orthorhombic AgAl₃AsPS₂ (Pmc2₁) was studied in a search for surface states (r2SCAN), where its calculated total in-gap energy width of surface states equals 0.00 eV and its calculated extent of occupied surface states into the band gap equals 0.00 eV.

Cu2BeSiTeSe3 (Pc) was studied in a search for surface states (r2SCAN), where its calculated total in-gap energy width of surface states equals 0.04 eV, its calculated extent of occupied surface states into the band gap equals 0.00 eV and its calculated extent of unoccupied surface states into the band gap equals 0.04 eV.

Within a search for surface states (r2SCAN), orthorhombic Be₂GaPN₄ (Pnma) is found to have a calculated total in-gap energy width of surface states of 0.39 eV, a calculated extent of occupied surface states into the band gap of 0.22 eV and a calculated extent of unoccupied surface states into the band gap of 0.18 eV.

monoclinic GaPO₄ (P2/c) was studied in a search for surface states (r2SCAN), where its calculated total in-gap energy width of surface states equals 0.44 eV, its calculated extent of occupied surface states into the band gap equals 0.05 eV and its calculated extent of unoccupied surface states into the band gap equals 0.38 eV.

wurtzite BeSe (P63mc) was studied in a search for surface states (r2SCAN) (remark: may differ on a face or cut of like energy), where its calculated total in-gap energy width of surface states equals 0.29 eV, its calculated extent of occupied surface states into the band gap equals 0.00 eV and its calculated extent of unoccupied surface states into the band gap equals 0.29 eV.

Within a search for surface states (r2SCAN), tetragonal BaSrCu₂TeSeF₂ (P4/nmm) (remark: may differ on a face or cut of like energy) is found to have a calculated total in-gap energy width of surface states of 0.39 eV, a calculated extent of occupied surface states into the band gap of 0.34 eV and a calculated extent of unoccupied surface states into the band gap of 0.04 eV.

Within a search for surface states (r2SCAN), Be4TeS3 (Pmn21) (remark: may differ on a face or cut of like energy) is found to have a calculated total in-gap energy width of surface states of 0.33 eV, a calculated extent of occupied surface states into the band gap of 0.19 eV and a calculated extent of unoccupied surface states into the band gap of 0.15 eV.

In2Si2O7 (C2/m) (face: (1 1 0), atoms: as cut) was studied in a search for surface states (r2SCAN), where its calculated total in-gap energy width of surface states equals 1.24 eV, its calculated extent of occupied surface states into the band gap equals 0.31 eV and its calculated extent of unoccupied surface states into the band gap equals 0.93 eV.

Within a search for surface states (r2SCAN), orthorhombic Al₄Si₃O₁₂ (I222) is found to have a calculated total in-gap energy width of surface states of 0.90 eV, a calculated extent of occupied surface states into the band gap of 0.33 eV and a calculated extent of unoccupied surface states into the band gap of 0.56 eV.

trigonal CaMg₂AsP (P3m1) was studied in a search for surface states (r2SCAN), where its calculated total in-gap energy width of surface states equals 0.00 eV, its calculated extent of occupied surface states into the band gap equals 0.00 eV and its calculated extent of unoccupied surface states into the band gap equals 0.00 eV.

scheelite-type YAsO₄ (face: (0 0 1), atoms: as cut) was studied in a search for surface states (r2SCAN), where its calculated total in-gap energy width of surface states equals 0.28 eV, its calculated extent of occupied surface states into the band gap equals 0.24 eV and its calculated extent of unoccupied surface states into the band gap equals 0.04 eV.

Within a search for surface states (r2SCAN), orthorhombic Mg₂GaPN₄ (Pmn2₁) (remark: may differ on a face or cut of like energy) is found to have a calculated total in-gap energy width of surface states of 0.47 eV, a calculated extent of occupied surface states into the band gap of 0.00 eV and a calculated extent of unoccupied surface states into the band gap of 0.47 eV.

monoclinic TlGaTe₂ (C2) was studied in a search for surface states (r2SCAN) (remark: a learned potential puts a cut that couldn't be used 0.13 J/m² lower), where its calculated total in-gap energy width of surface states equals 0.12 eV, its calculated extent of occupied surface states into the band gap equals 0.12 eV and its calculated extent of unoccupied surface states into the band gap equals 0.00 eV.

hexagonal Be₂SeS (P6₃mc) was studied in a search for surface states (r2SCAN), where its calculated total in-gap energy width of surface states equals 0.37 eV, its calculated extent of occupied surface states into the band gap equals 0.00 eV and its calculated extent of unoccupied surface states into the band gap equals 0.37 eV.

triclinic Be₂GeSi₇O₁₈ (P1) was studied in a search for surface states (r2SCAN), where its calculated total in-gap energy width of surface states equals 0.66 eV, its calculated extent of occupied surface states into the band gap equals 0.26 eV and its calculated extent of unoccupied surface states into the band gap equals 0.40 eV.

tetragonal MgZnBe₂Te₄ (I4̄) was studied in a search for surface states (r2SCAN+rVV10), where its calculated total in-gap energy width of surface states equals 0.14 eV, its calculated extent of occupied surface states into the band gap equals 0.00 eV and its calculated extent of unoccupied surface states into the band gap equals 0.14 eV.

orthorhombic MgBe₄Te₅ (Cmc2₁) was studied in a search for surface states (r2SCAN+rVV10) (remark: may differ on a face or cut of like energy), where its calculated total in-gap energy width of surface states equals 0.11 eV, its calculated extent of occupied surface states into the band gap equals 0.00 eV and its calculated extent of unoccupied surface states into the band gap equals 0.11 eV.

Within a search for surface states (r2SCAN), Y2Si3O9 (P63/mcm) (remark: may differ on a face or cut of like energy) is found to have a calculated total in-gap energy width of surface states of 0.64 eV, a calculated extent of occupied surface states into the band gap of 0.64 eV and a calculated extent of unoccupied surface states into the band gap of 0.00 eV.

Within a search for surface states (r2SCAN), tetragonal Al₄As₃P (I4̄2m) (remark: may differ on a face or cut of like energy) is found to have a calculated total in-gap energy width of surface states of 0.35 eV, a calculated extent of occupied surface states into the band gap of 0.01 eV and a calculated extent of unoccupied surface states into the band gap of 0.34 eV.

Mg4CdO5 (I4/m) (face: (0 0 1), atoms: as cut) was studied in a search for surface states (r2SCAN), where its calculated total in-gap energy width of surface states equals 0.61 eV, its calculated extent of occupied surface states into the band gap equals 0.00 eV and its calculated extent of unoccupied surface states into the band gap equals 0.61 eV.

monoclinic Sr₂BiGaO₆ (P2₁/c) was studied in a search for surface states (r2SCAN) (remark: may differ on a face or cut of like energy; a learned potential puts a cut that couldn't be used 0.18 J/m² lower), where its calculated total in-gap energy width of surface states equals 0.76 eV, its calculated extent of occupied surface states into the band gap equals 0.76 eV and its calculated extent of unoccupied surface states into the band gap equals 0.00 eV.

orthorhombic MgBe₂Se₃ (Imm2) was studied in a search for surface states (r2SCAN+rVV10) (remark: may differ on a face or cut of like energy), where its calculated total in-gap energy width of surface states equals 0.11 eV, its calculated extent of occupied surface states into the band gap equals 0.00 eV and its calculated extent of unoccupied surface states into the band gap equals 0.11 eV.

Within a search for surface states (r2SCAN), orthorhombic Al₄Ge₃O₁₂ (P2₁2₁2) (remark: may differ on a face or cut of like energy) is found to have a calculated total in-gap energy width of surface states of 0.12 eV, a calculated extent of occupied surface states into the band gap of 0.00 eV and a calculated extent of unoccupied surface states into the band gap of 0.12 eV.

Within a search for surface states (r2SCAN), tetragonal CdBeTe₂ (I4̄2d) (remark: may differ on a face or cut of like energy) is found to have a calculated total in-gap energy width of surface states of 0.02 eV, a calculated extent of occupied surface states into the band gap of 0.00 eV and a calculated extent of unoccupied surface states into the band gap of 0.02 eV.

Within a search for surface states (r2SCAN), monoclinic AgGaSi₃H₂Br₃ (C2/m) is found to have a calculated total in-gap energy width of surface states of 0.00 eV, a calculated extent of occupied surface states into the band gap of 0.00 eV and a calculated extent of unoccupied surface states into the band gap of 0.00 eV.

monoclinic Zn₂Be₄SeS₅ (Cm) was studied in a search for surface states (r2SCAN+rVV10) (remark: may differ on a face or cut of like energy), where its calculated total in-gap energy width of surface states equals 0.24 eV, its calculated extent of occupied surface states into the band gap equals 0.00 eV and its calculated extent of unoccupied surface states into the band gap equals 0.24 eV.

Within a search for surface states (r2SCAN+rVV10), CaMg2Te3 (P63/mmc) (remark: may differ on a face or cut of like energy) is found to have a calculated total in-gap energy width of surface states of 0.32 eV, a calculated extent of occupied surface states into the band gap of 0.29 eV and a calculated extent of unoccupied surface states into the band gap of 0.03 eV.

Within a search for surface states (r2SCAN+rVV10), tetragonal MgCdTe₂ (I4̄2d) (remark: may differ on a face or cut of like energy) is found to have a calculated total in-gap energy width of surface states of 0.01 eV, a calculated extent of occupied surface states into the band gap of 0.01 eV and a calculated extent of unoccupied surface states into the band gap of 0.00 eV.

triclinic Sc₄Sn₃O₁₂ (P1̄) was studied in a search for surface states (r2SCAN), where its calculated total in-gap energy width of surface states equals 0.31 eV, its calculated extent of occupied surface states into the band gap equals 0.30 eV and its calculated extent of unoccupied surface states into the band gap equals 0.02 eV.

monoclinic ZnBe₃Se₄ (Cm) was studied in a search for surface states (r2SCAN+rVV10) (remark: may differ on a face or cut of like energy), where its calculated total in-gap energy width of surface states equals 0.28 eV, its calculated extent of occupied surface states into the band gap equals 0.00 eV and its calculated extent of unoccupied surface states into the band gap equals 0.28 eV.

Within a search for surface states (r2SCAN), orthorhombic MgSiN₂ (Pmc2₁) is found to have a calculated total in-gap energy width of surface states of 1.25 eV, a calculated extent of occupied surface states into the band gap of 0.04 eV and a calculated extent of unoccupied surface states into the band gap of 1.20 eV.